First-principles data

| crystal | case | method | remark | thermochemical threshold at 0 K [eV] |
|---|---|---|---|---|
| the gas-phase dissociative electron attachment e⁻ + SbCl3(PH3) → SbCl2(PH3) + Cl⁻ | - | B2GP-PLYP-D3(BJ)//ωB97X-D3(BJ) | not checked against measurements | -0.16 |
| gas-phase reaction e + VH₄ → VH₃⁺ + H + 2e with rearrangement of the fragment ion | - | PBE0-D3(BJ)//ωB97X-D3(BJ) | not checked against measurements | 8.41 |
| gas-phase dissociative electron attachment e⁻ + SiEt(NMe2)2 → Si(NMe2)2 + C2H5⁻ | - | B2GP-PLYP-D3(BJ)//ωB97X-D3(BJ) | not checked against measurements | 1.90 |
| gas-phase ion-pair dissociation e⁻ + TiF₂Cl → TiFCl⁺ + F⁻ + e⁻ | - | ωB97M-V//ωB97X-D3(BJ) | not checked against measurements | 10.81 |
| gas-phase dissociative electron attachment e⁻ + SnCpMe3 → SnCpMe2⁻ (rearranged) + CH3 | - | ωB97M-V//ωB97X-D3(BJ) | not checked against measurements | 0.82 |
| process e⁻ + InH(OH) → InH + OH⁻ (dissociative attachment, gas phase) | - | B2GP-PLYP-D3(BJ)//ωB97X-D3(BJ) | not checked against measurements | 0.66 |
| the gas-phase dissociative ionization e⁻ + La(SiH3)3 → La(SiH3)2⁺ (rearranged) + SiH3 + 2 e⁻ | - | ωB97M-V//ωB97X-D3(BJ) | not checked against measurements | 7.52 |
| reaction GeF₄(OH₂)(g) + e⁻ → GeF₄(g) + H₂O⁺(g) + 2e⁻ | - | r2SCAN-D4//ωB97X-D3(BJ) | not checked against measurements | 12.71 |
| reaction InCl₃(OH₂)(g) + e⁻ → InCl₃(g) + H₂O⁺(g) + 2e⁻ | - | CCSD(T)//ωB97X-D3(BJ) | not checked against measurements | 13.34 |
| gas-phase dissociative electron attachment e⁻ + TaCl5(SMe2) → TaCl5⁻ + Me2S | - | B2GP-PLYP-D3(BJ)//ωB97X-D3(BJ) | not checked against measurements | -1.38 |
| TaO₂ + I⁻ channel of DEA to gaseous TaO₂I | - | CCSD(T)//ωB97X-D3(BJ) | not checked against measurements | 0.21 |
| electron-induced loss of a singly charged fluorine cation from gas-phase MoF(OH) leaving neutral Mo(OH) and 2 free electrons | - | B2GP-PLYP-D3(BJ)//ωB97X-D3(BJ) | not checked against measurements | 22.80 |
| gas-phase ion-pair formation e⁻ + SiMe3(SMe) → SiMe2(SMe)⁺ + CH3⁻ + e⁻ | - | ωB97M-V//ωB97X-D3(BJ) | not checked against measurements | 9.79 |
| gas-phase dissociative electron attachment e⁻ + Ga(OiPr) → Ga⁻ + OiPr | - | PBE0-D3(BJ)//ωB97X-D3(BJ) | not checked against measurements; an atom's spin-orbit lowering may be too small | 3.65 |
| gas-phase ion-pair formation e⁻ + SnCl2(SMe2) → SnCl2⁻ + Me2S⁺ + e⁻ | - | r2SCAN-D4//ωB97X-D3(BJ) | not checked against measurements | 7.63 |
| the gas-phase dissociative ionization e⁻ + W(O)Me2 → W(O)Me⁺ + CH3 + 2 e⁻ | - | B2GP-PLYP-D3(BJ)//ωB97X-D3(BJ) | not checked against measurements; a ground state's spin is unsure | 10.65 |
| the gas-phase dissociative ionization e⁻ + InCpMe → InMe + Cp⁺ + 2 e⁻ | - | ωB97M-V//ωB97X-D3(BJ) | not checked against measurements | 9.47 |
| the gas-phase dissociative ionization e⁻ + MnH(CO) → MnH⁺ + CO + 2 e⁻ | - | r2SCAN-D4//ωB97X-D3(BJ) | not checked against measurements | 8.21 |
| dissociative ionization of gas-phase SeI₃ by electron impact to give SeI₂⁺ + I + 2e⁻ | - | r2SCAN-D4//ωB97X-D3(BJ) | not checked against measurements | 8.98 |
| dissociative electron attachment to gas-phase CHF=CF forming C₂HF⁻ + F | parent molecule: 1,2-difluorovinyl radical | B2GP-PLYP-D3(BJ)//ωB97X-D3(BJ) | not checked against measurements | 2.54 |
| dissociative ionization of gaseous SiCl₂(AsH₃) to SiCl₂⁺ + AsH₃ + 2e⁻ by electron impact | - | B2GP-PLYP-D3(BJ)//ωB97X-D3(BJ) | not checked against measurements | 9.76 |
| the gas-phase dissociative ionization e⁻ + HfCp(OMe)3 → HfCp(OMe)2 + OCH3⁺ (rearranged) + 2 e⁻ | - | PBE0-D3(BJ)//ωB97X-D3(BJ) | not checked against measurements | 12.01 |
| gas-phase dissociative electron attachment e⁻ + Me2O → CH2OMe + H⁻ | parent molecule: dimethyl ether | B2GP-PLYP-D3(BJ)//ωB97X-D3(BJ) | not checked against measurements | 3.48 |
| gas-phase dissociative ionization e⁻ + HfMe4 → HfMe3 + CH3⁺ + 2 e⁻ | - | PBE0-D3(BJ)//ωB97X-D3(BJ) | not checked against measurements | 13.42 |